When Rb4SnGe3Sb2Bi2 [Cm] is calculated with DFT-HSE06, the formation energy referenced to the P3m1 phases of Rb₂Sn₂SbBi and Rb₂Ge₂SbBi is 9.894 meV/atom.